[harmonic transition-state theory on rev-vdW-DF2] TiCl3* dissociation into TiCl2* and Cl* on the Si-terminated C49-TiSi2(021) surface (a < c < b) (remark: this method missed its lab check on barriers; the surface itself rearranges): log10 of the forward rate constant in s⁻¹ (200 °C) = 8.2, log10 of the forward rate constant in s⁻¹ (300 °C) = 9.0, log10 of the forward rate constant in s⁻¹ (400 °C) = 9.6, log10 of the backward rate constant in s⁻¹ (300 °C, per site at unit coverages) = 7.1
[optB88-vdW//r2SCAN+rVV10] TiN(111), with a full layer of O in the places of the next N, and H on one O in three, carrying the product of O-H* + MoO2Cl2 → O-MoO2Cl* + HCl, reaction MoO2Cl* + H2 → (MoO2Cl·H2)* (with its H-H bond parted), 0.93 nm² cell (remark: not checked against measurements; includes a surface proton's move; other bonds change too): activation barrier (from the adsorbed state) = 1.99 eV
[ωB97M-V//ωB97X-D3(BJ)] the gas-phase ion-pair formation e⁻ + AlH(vinyl) → AlH⁺ + C2H3⁻ + e⁻ (remark: not checked against measurements): thermochemical threshold energy at 0 K = 9.70 eV
[r2SCAN+rVV10] H/Si0.5Ge0.5(100)-(2×1) with two H per dimer, one on each atom, surface Ge atom (bonded to H and 2 Ge, and to Ge of the adsorbate; level with the adsorbate-free surface's top heavy atom) beside reacted GeCl4 (split into Cl3Ge (on Ge) and Cl (on Si)), coverage 0.82 per nm² (remark: one random arrangement of the alloy; other products may be lower): bond length Ge-H = 1.55 Å, shortest bond length Ge-Ge = 2.43 Å, longest bond length Ge-Ge = 2.45 Å, bond length Ge-Ge (to the adsorbate) = 2.45 Å
[r2SCAN + T-matrix and Boltzmann transport] monoclinic HfO2 (P21/c), vacancy on O's site, fourfold O site, neutral, 1e20 defects/cm³ (remark: this method missed its lab check; the host's anharmonic force constants fit less well than usual; a lower structure may have been missed; this charge state may not be the stable one): mean phonon-defect scattering rate (1.5 THz) = 0.85 ns⁻¹, mean phonon-defect scattering rate (2 THz) = 3.2 ns⁻¹, mean phonon-defect scattering rate (3 THz) = 15 ns⁻¹, mean phonon-defect scattering rate (4 THz) = 22 ns⁻¹, mean phonon-defect scattering rate (6 THz) = 18 ns⁻¹, mean phonon-defect scattering rate (8 THz) = 18 ns⁻¹
[r2SCAN on r2SCAN+rVV10 geometries] O-covered Ir(111) (0.25 ML, fcc sites, 2×2), C atom (in C2H5O; bonded to 2 H, O and C) of reacted Si(OEt)4 (split into C6H15O3Si (on Ir and O) and C2H5O (on Ir)), coverage 0.98 per nm² (remark: other products may be lower): Bader charge of C (ground state) = 0.54 e, Bader charge of C (with the core hole, counting its charge) = -0.53 e, adsorbate's gain of Bader electrons with the core hole (which overstates the charge transfer) = 0.52
[RPBE] Pd2 Si1 (P-62m, #189), Si–vacancy pair on the Pd sublattice (remark: the same calculation in r2SCAN missed its lab check on diffusion in compounds; its lowest form is 2 × Pd vacancy plus Si interstitial; a lower path may exist; may not be converged with the cell's size; may depend on the cell's size; the crystal distorts easily, so it may depend on the cell): activation energy of diffusion, formation plus migration (along c, stoichiometric crystal at 300 °C) = 3.38 eV
[scalar-relativistic LDA] neutral Tl atom interacting with a neutral Bi atom in vacuum, lowest electronic state found, head-on collision, by centre-of-mass energy (remark: not checked against measurements): distance of closest approach (at 300 eV) = 1.083 Å, distance of closest approach (at 1000 eV) = 0.823 Å, distance of closest approach (at 3000 eV) = 0.613 Å
[hybrid DFT (HSE06)] O6 Pb2 Ti1 Zr1 (R3m, #160), P(i) defect, with the pure elements as reservoirs (remark: a lower state may be missing; an unsure finite-size correction; not checked against measurements): formation energy with Fermi level in mid gap = 0.73 eV, most stable charge with Fermi level in mid gap = 5 e, formation energy with Fermi level at valence band top (charge +5) = -9.09 eV
[DFT (r2SCAN)] Ag (Fm-3m, #225), freestanding 1.06-nm-diameter nanowire oriented along the [100] direction, 21 atoms per repeat (remark: this method missed its lab check on elements' work functions): work function = 4.07 eV
[ωB97M-V//ωB97X-D3(BJ)] AlCl⁻ formation by gas-phase elimination of atomic H from AlHCl⁻ (remark: not checked against measurements): dissociation energy at 0 K = 2.98 eV
[ωB97M-V with measured sublimation enthalpies] reaction Rh(cod)Cp(g) + 13 HCOOH(g) → Rh(s) + 26 CO(g) + 43/2 H2(g), cod: 1,5-cyclooctadiene (remark: this method missed its lab check): reaction enthalpy at 298 K = 19.98 eV
[scalar-relativistic PBE0] neutral He atom interacting with a neutral Li atom in vacuum, lowest electronic state found, classical scattering by the repulsive part of the potential, by centre-of-mass energy (remark: not checked against measurements): momentum-transfer cross section (at 100 eV) = 0.463 Å², momentum-transfer cross section (at 300 eV) = 0.137 Å², momentum-transfer cross section (at 1000 eV) = 0.0290 Å²
[DFT-PBEsol] 4H-SiC (P6_3mc, #186), Zr(i) defect, in the lowest form on its migration path (remark: the supercell may bias an open shell's anisotropy; not checked against measurements): lowest principal value of the elastic dipole (positive if it expands the crystal) (charge 0) = 24.5 eV, middle principal value of the elastic dipole (positive if it expands the crystal) (charge 0) = 28.1 eV, highest principal value of the elastic dipole (positive if it expands the crystal) (charge 0) = 38.3 eV
[LAK on r2SCAN geometries] low-density amorphous InGaZnO4 (5.24 g/cm³), O atom (bonded to 2 In and 2 Ga; to 2 In and 1 Ga without the defect; 3.18 Å from the defect) at interstitial H (charge -1; as a hydroxyl; nearest metals Ga at 2.4 Å, Zn at 2.8 Å, In at 2.9 Å, Ga at 3.0 Å and Ga at 3.2 Å) (remark: such values missed their lab check; a learned potential made the glass; it may ionize in a larger cell; metals trap two of the electrons, and in HSE06 such forms are almost never as stable as charge +1; includes a lasting rearrangement of the glass): quadrupole coupling C_Q of ¹⁷O = 2.95 MHz
[RPBE//r2SCAN+rVV10] Cl-covered pseudomorphic Si0.75Ge0.25(001)-2×1 with the in-plane lattice of Si, film strain −1.0%, reaction SiH4(g) + Cl* → H* + SiH3Cl(g) (exchange with a surface group; the two bonds swap partners) at a surface Si atom, 2.36 nm² cell (remark: not checked against measurements; one random arrangement of the alloy): activation barrier (from the adsorbed state) = 2.02 eV, transition-state energy (relative to the separated reactants) = 2.09 eV, reverse barrier (from the adsorbed products) = 1.27 eV